Computed values

We ran one-shot HSE06 on r2SCAN+rVV10 orbitals and geometries on a free-standing (010) film of 6 cation layers cut from polar orthorhombic (Pca21) Hf0.5Zr0.5O2 (polar axis c, Hf and Zr in alternate planes, with 1 × (O replaced by 2 Cl) on each face per 27 Å² cell) (remark: not checked against measurements; the k-mesh can miss a band edge) and found that its ionisation energy (mean of both faces) is 8.43 eV, its electron affinity (mean of both faces) is 3.87 eV and its calculated band gap (counting any surface states) is 4.56 eV. When an m-ZrO2 (-111) slab in vacuum (P21/c, 8 cation layers) (bare slab, in-plane cell relaxed, areas from the unrelaxed cell) is calculated with one-shot HSE06 on r2SCAN+rVV10 orbitals and geometries (remark: this method missed its lab check; the k-mesh can miss a band edge), the ionisation energy (from the bulk band edge, mean of both faces) is 7.89 eV. We ran r2SCAN+rVV10 on a free-standing HfO2 slab (parent phase: antipolar orthorhombic Pbca, orientation: (100), cation layers: 5) (indices based on a 10.0 × 5.2 × 5.0 Å unit cell, bare surfaces) (remark: not checked against measurements; the k-mesh can miss a band edge) and found that its ionisation energy (face with the higher vacuum level) is 7.45 eV, its ionisation energy (face with the lower vacuum level) is 7.21 eV, its electron affinity (face with the higher vacuum level) is 3.15 eV, its electron affinity (face with the lower vacuum level) is 2.91 eV and its calculated band gap (counting any surface states) is 4.30 eV. We ran one-shot HSE06 on r2SCAN+rVV10 orbitals and geometries on an unsupported ultrathin film of rutile-phase TiO2 (P42/mnm) consisting of 4 cation planes parallel to (110) (2 by 1 cell, each surface having taken up 5 H2O for every 38 Å²) (remark: not checked against measurements; some molecules are loosely bound and turn easily; sensitive to the arrangement of H; the k-mesh can miss a band edge) and found that its ionisation energy (mean of both faces) is 7.47 eV. We ran r2SCAN+rVV10 on a free-standing (101) film of 6 cation layers cut from tetragonal (P42/nmc) HfO2 (indexed on a 3.6 × 3.6 × 5.2 Å cell, bare, doped with 1 Ta for Hf and 1 N for O per 45 Å² cell, dopants in the second cation layer) (remark: not checked against measurements; includes the doped film's leaving its phase; the k-mesh can miss a band edge) and found that its ionisation energy (face near the dopants) is 4.65 eV, its ionisation energy (far face) is 7.25 eV, its electron affinity (face near the dopants) is 2.46 eV, its electron affinity (far face) is 5.06 eV and its calculated band gap (counting any surface states) is 2.19 eV. We ran r2SCAN+rVV10 on an unsupported ultrathin film of rutile-phase SnO2 (P42/mnm) consisting of 6 cation planes parallel to (100) (2 by 1 cell, each surface having taken up 1 NH3 for every 30 Å²) (remark: the same calculation in HSE06 missed its lab check; sensitive to the arrangement of H; the k-mesh can miss a band edge) and found that its ionisation energy (from the bulk band edge, mean of both faces) is 6.29 eV.